Calculated properties

| Compound | Space group | Case | Theory | Remark | Heat of formation [eV per atom] |
|---|---|---|---|---|---|
| tetragonal UPTe | P4/nmm | - | BEEF-vdW | doubtful | -0.73 |
| monoclinic H4NiO2F2 | C2/m | - | r2SCAN+rVV10 | - | -1.50 |
| orthorhombic Cs2Ag2NiPdSe4 | Pmm2 | - | DFT (PBEsol) | - | -0.31 |
| cubic CaInBr6 | Fm-3m | - | DFT (r2SCAN) | - | -1.26 |
| rhombohedral Zr4WN5 | R-3m | - | MACE-MPA-0 (machine-learned potential) | - | -1.39 |
| Ti2Rh2ZnCu | C2/m | - | SCAN+rVV10 | doubtful: it includes the strain energy of another functional's geometry | -0.62 |
| C5H3Cl2HgI2Bi | C2/c | - | rVV10 | - | -0.05 |
| Ge3AsO4F3 | P1 | - | DFT (PBEsol) | - | -1.58 |
| ScHfYTi5 | Amm2 | - | MACE-MPA-0 (machine-learned potential) | - | 0.12 |
| trigonal Pd2TeSe6 | P-31m | - | optB88-vdW | - | -0.16 |
| tetragonal HfTi5Sn4 | P4/m | - | DFT (r2SCAN) | - | -0.29 |
| orthorhombic Al2TiN3 | Cmmm | - | r2SCAN+SOC | - | -1.47 |
| Y6PdIn2 | P-62m | - | DFT (PBEsol) | - | -0.47 |
| rhombohedral Ba2SbBr | R-3m | - | SevenNet-l3i5 (machine-learned potential) | - | -1.58 |
| TiSiC2 | Pmc21 | - | PET-MAD-S 1.6 (machine-learned potential) | - | -0.29 |
| monoclinic CoIrNi2Cu2 | C2/m | - | DFT (r2SCAN) | doubtful: it includes the strain energy of another functional's geometry | 0.09 |
| tetragonal Mg2Sc2Nb | I4/mmm | - | PET-MAD-S 1.6 (machine-learned potential) | - | 0.03 |
| In4Al2N5As | P3m1 | - | DFT-LDA | doubtful: it includes the strain energy of another functional's geometry | -0.46 |
| tetragonal Li2GeI4 | I4/mmm | - | r2SCAN+rVV10 | - | -0.91 |
| trigonal BaCa2ZnSi2O8 | P-3m1 | - | SevenNet-0 (machine-learned potential) | - | -2.78 |
| orthorhombic Sn3SiO | Cmcm | - | SCAN+rVV10 | doubtful: it includes the strain energy of another functional's geometry | -0.04 |
| rhombohedral Ca3Cu7MgZn | R-3m | R-3m site ordering, fraction of unlike pairs = 0% | PET-OMat-S (machine-learned potential) | - | -0.13 |
| trigonal In7GaSb5As3 | P3m1 | - | DFT (PBEsol) | - | -0.07 |
| Mo4Al2CN | P-31m | - | DFT (PBEsol) | - | -0.25 |